Formula  Symmetry  Case  Method  Remark  Result
La3CdRh4O14  C2  (110) surface  DFT (r2SCAN)  -  surface energy 1.00 J/m²
Fe8Hf2Ru4S5Sb13Sr5Ta11  P-4m2  -  DFT (r2SCAN)  -  E_form -0.73 eV atom⁻¹
ordered In0.2Al0.8Sb  I-4  -  r²SCAN+rVV10  -  volumetric mass density 4.58 g/cc; E_hull (compound itself excluded from the hull) 0 meV atom⁻¹; cohesive energy E_c 3.39 eV atom⁻¹
monoclinic AlNbO4  C2/m  -  DFT (r2SCAN)  with a line 85% as strong at 239 cm⁻¹  frequency of the most intense Raman mode in the 120–400 cm⁻¹ range 125 cm^-1
K2PdPoSe  Imm2  (031) surface  r²SCAN+rVV10  may be polar  surface energy 0.47 J/m²
CoCuGe2Zr2  I-42d  -  DFT (r2SCAN)  -  bulk elastic modulus 142 GPa
Be2MgO10Sc2Ti2  P21/c  -  DFT (r2SCAN)  -  E_form -3.37 eV atom⁻¹
AtAu  F-43m  -  r²SCAN+rVV10  -  G-modulus 3 GPa; E-modulus 10 GPa